Formula  Case  Theory  Remark  Quadrupole coupling eQVzz/h of ²⁷Al [MHz]
2H-AlN  v_{N}–Si_{Al}, charge -1, spin 1/2, about Cs symmetry, nucleus: Al with 3 N at 1.93 to 1.95 Å, 2.71 Å from the atom with the most spin, mean of 2 alike  r2SCAN on HSE06 geometries  the sign means little, as η is near 1  5.83